{"compound": "wurtzite GaN co-doped with Sr (4.17% of cation sites) and Sn (4.17% of cation sites)", "system": "stress-free, one quasi-random Ga44Sr2Sn2N48 cell", "method": "LDA", "remark": "the same calculation in HSE06 missed its lab check", "computed Eg (counting any defect levels) [eV]": 1.53}
{"compound": "gas-phase reaction GaMe2(OMe) → GaMe(OMe) + Me", "method": "r2SCAN-D4//PBE0-D3(BJ)", "remark": "not checked against measurements", "bond-breaking enthalpy at 298 K [kJ/mol]": 287.7}
{"compound": "anatase TiO2(001) ALD starting surface with 4.7 terminal hydroxyls (OH) per nm²", "system": "reaction O-H* + (O)2TiCl2* → (O)3TiCl* + HCl (later ligand exchange; following O-H* + TiCl4 → O-TiCl3* + HCl and then O-H* + O-TiCl3* → (O)2TiCl2* + HCl; the grafted Ti is bonded to two O of the surface), 1.28 nm² cell", "method": "r2SCAN+rVV10", "remark": "may be largely strain", "r(Ti-O), bond formed, in the product geometry [Å]": 1.90}
{"compound": "m-HfO2", "system": "complex formed by an In-on-Hf substitution and a S-on-O substitution (In_Hf–S_O), charge +3, at a 4-fold site of O, C1 symmetry, local vibrational mode: the highest of 2, mainly a stretch of O-S", "method": "HSE06 at r2SCAN's lattice", "remark": "its lab check passed, but had no case like this; may lie within the host's longitudinal optical band", "mode frequency (harmonic) [cm⁻¹]": 903}
{"compound": "H-passivated Si(100)-2×1 surface made up of H–Si–Si–H dimers", "system": "band of the symmetric C-H stretch of CH3 bonded to Al (2 modes per cell) at the reacting site after the step Si-H* + AlMe3 → Si-AlMe2* + CH4, 1.2 nm² cell", "method": "r2SCAN+rVV10", "remark": "the product may have lower forms", "avg. bond length (stretching bonds) [Å]": 1.097, "longitudinal Cartesian force constant between the bonded atoms [eV/Å²]": 29.6}
{"compound": "amorphous SiBCN with 8% H (modelled as Si28B24N54C8H10)", "system": "reaction Si-N + H2 → Si-H + H-N of one molecule with one Si-N bond, mean over 3 typical bonds", "method": "r2SCAN+rVV10", "remark": "this method missed its lab check on reaction energies; the glass is a bond-switching model; this glass's gap and easiest reactions may be those of defects; many such bonds gave no path; at some sites the attacked bond doesn't fully break", "net reaction energy E_rxn (reference: molecule in vacuum and empty glass matrix, negative values favorable) [eV]": 1.50}
{"compound": "W2 cluster on Al(111)", "system": "lowest form found, including any reaction with the surface", "method": "GGA-PBEsol", "remark": "the same calculation in r2SCAN+rVV10 missed its lab check; includes a reaction with the surface", "energy gain per atom on clustering of isolated adatoms (positive if clustering is favorable) [eV]": 1.37, "adatom detachment energy (one atom, final state an isolated adatom) [eV]": 2.75, "energy per atom above the bulk-metal reference [eV]": 3.11, "binding energy per atom relative to free atoms (positive = bound) [eV]": 6.04}
{"compound": "glassy AlOF", "system": "ligand transfer F* + HCl → Cl* + HF, which hands Cl to a top Al atom (originally bonded to 4 F and 2 O), 1.39 nm² cell", "method": "r2SCAN+rVV10", "remark": "one site of one small amorphous model; the saddle may be that of another motion; the starting site has a lower form", "zero-point energy contribution to the activation energy from the adsorbed state [eV]": 0.02, "ZPE correction to the transition-state energy (vs. separated reactants) [eV]": 0.10}
{"compound": "GaAs", "space_group": "F-43m", "system": "substitutional As on the Ga site at the Ga-core 30° Shockley partial, Burgers vector 1/6⟨112⟩, line along ⟨110⟩, glide plane (111), core structure: glide set, with its core atoms paired along the line, one defect per 16.0 Å of line", "method": "HSE06 on r2SCAN geometries", "remark": "the same calculation in r2SCAN missed its lab check in Si", "Eb to the dislocation (q = 0, Eb > 0 attractive) [eV]": 1.10}
{"compound": "splitting of a free FeI2(CO)2 molecule into neutral FeI(CO)2 and I fragments", "method": "PBE0-D3(BJ)//ωB97X-D3(BJ)", "remark": "not checked against measurements; a ground state's spin is unsure", "bond strength (BDE, 0 K) [eV]": 2.06}
{"compound": "GaP", "system": "Cu-on-Ga substitution (Cu_Ga), in the growth that favours it most, with chemical potentials relative to the elements of -0.08 eV for Cu and -0.84 eV for Ga", "method": "r2SCAN with HSE06 band edges", "remark": "not checked against measurements", "ΔEf(q = 0) with the Fermi energy at the VBM [eV]": 1.76, "ΔEf(q = -1) with the Fermi energy at the VBM [eV]": 1.98, "ΔEf(q = -2) with the Fermi energy at the VBM [eV]": 3.00, "midgap formation energy [eV]": 0.74}
{"compound": "F at an interstitial site in amorphous In-Zn oxide (In:Zn = 1:2 at. ratio)", "system": "at a site where it rests at charge -1 as a fluoride ion, with F bonded to In at 2.16 Å, In at 2.23 Å, Fermi level at the conduction band minimum, against ½F2", "method": "r²SCAN", "remark": "a learned potential made the glass; not checked against measurements; one site in one model", "ΔEf (charge -1) [eV]": -3.06}
{"compound": "initially clean Ru(0001) after adsorption of 4.0 Br atoms per nm²", "system": "removal of one surface atom as Ru(g), 0.76 nm² cell", "method": "r2SCAN+rVV10", "remark": "not checked against measurements; an upper bound", "E_removal (easiest site found, any ligands from the surface) [eV]": 8.21}
{"compound": "wurtzite GaN co-doped with Zn (4.17% of cation sites) and Zr (4.17% of cation sites)", "system": "stress-free, one quasi-random Ga44Zn2Zr2N48 cell, uniform polarization reversal through the layered hexagonal structure", "method": "HSE06 on r2SCAN+rVV10 geometries", "remark": "not checked against measurements", "ferroelectric switching barrier [meV per formula unit]": 426.9}
{"compound": "bare W(110)", "system": "intact adsorbed hexafluoroacetylacetone (enol), coverage 0.88 per nm²", "method": "r2SCAN on r2SCAN+rVV10 geometries", "work function (WF) of the surface with the adsorbed species [eV]": 5.00}
{"compound": "CH2C(ads) → CH2(ads) + C(ads) on Mo(321)", "method": "r2SCAN+rVV10//rev-vdW-DF2", "remark": "the same calculation in rev-vdW-DF2 missed its lab check", "activation energy (Ea) relative to the adsorbed reactant state [eV]": 1.20}
{"compound": "Al2SiO5 glass", "system": "one triplet O2 molecule, at one cell's lowest site, centred 2.53 Å from the nearest atom of the undisturbed glass, closest contact O to O 2.70 Å", "method": "r2SCAN+rVV10", "remark": "not checked against measurements; a learned potential made the glass; the search can miss sites where the gas takes an electron or reacts", "insertion energy (from the gas phase, negative when bound) [eV]": -0.11, "E_sol(with ZPE) − E_sol(without ZPE) [eV]": 0.04}
{"compound": "amorphous InGaZnO4 with a low mass density of 4.75 g cm⁻³", "system": "O atom (bonded to 1 In and 3 Zn; 2.89 Å from the defect) at interstitial H (charge -1; as a hydroxyl; nearest metals Zn at 2.4 Å, Zn at 2.4 Å, Zn at 2.5 Å, Zn at 2.5 Å and Ga at 2.6 Å)", "method": "HSE06 on r2SCAN geometries", "remark": "such values missed their lab check; a learned potential made the glass; it may ionize in a larger cell; metals trap two of the electrons, and in HSE06 such forms are almost never as stable as charge +1", "¹⁷O NMR quadrupolar coupling parameter C_Q [MHz]": 0.97}
{"compound": "AlN", "system": "C-on-Al substitution (C_Al), charge 0, spin 1/2, about Cs symmetry, nucleus: C with 3 N at 1.48 to 1.49 Å, part of the defect and with the most spin", "method": "r2SCAN on HSE06 geometries", "net spin within the atom's Voronoi cell [electrons]": 0.653}
{"compound": "a free-standing (100) film of 6 cation layers cut from monoclinic (P21/c) ZrO2", "system": "with 4 H2O taken up on each face per 28 Å² cell", "method": "r2SCAN+rVV10", "remark": "not checked against measurements", "ΔE vs. bulk m-phase (P21/c) and free H2O at 0 K [meV per cation]": -274.6}
{"compound": "Ni2Si", "space_group": "Pnma", "system": "stoichiometric crystal", "method": "RPBE + transition-state theory with r2SCAN vibrations", "remark": "the same calculation in r2SCAN missed its lab check on diffusion in compounds; a lower path may exist", "diffusion activation energy Q in the a direction at 300 °C for net transport of entire formula units (not tracer diffusion) [eV]": 2.49, "base-10 logarithm of the formula-unit diffusion coefficient for net, non-tracer transport parallel to a, in cm²/s, at 100 °C": -35.2, "base-10 logarithm of the formula-unit diffusion coefficient for net, non-tracer transport parallel to a, in cm²/s, at 300 °C": -23.5, "base-10 logarithm of the formula-unit diffusion coefficient for net, non-tracer transport parallel to a, in cm²/s, at 400 °C": -20.2}
{"compound": "bond scission in a free CoBr(CO) molecule to form CoBr and CO", "method": "CCSD(T)//ωB97X-D3(BJ)", "remark": "not checked against measurements", "bond strength (BDE, 0 K) [eV]": 1.89}
{"compound": "slab model of the monoclinic Hf0.5Zr0.5O2 (-101) surface (P21/c, free-standing, 4 cation layers)", "system": "Hf and Zr in alternate planes, bare", "method": "r2SCAN+rVV10", "remark": "not checked against measurements; the film left that phase as it relaxed, and what it became depends on the search", "surface excess stress per side of the slab, parallel to the 5.21 Å cell axis (negative if compressive) [N/m]": -2.60, "half the slab's total excess 2D stress perpendicular to the 5.21 Å lattice vector (tensile positive) [N/m]": 1.49, "magnitude of the excess shear force per unit length per face along the 5.21 Å cell edge [N/m]": 0.01}
{"compound": "the gas-phase ligand exchange TaI5 + Al(C2H5)3 → Ta(C2H5)I4 + Al(C2H5)2I", "method": "PBE0-D3(BJ)//ωB97X-D3(BJ)", "remark": "not checked against measurements", "activation enthalpy at 298 K relative to the separated reactants on the singlet surface [kJ/mol]": -43.9}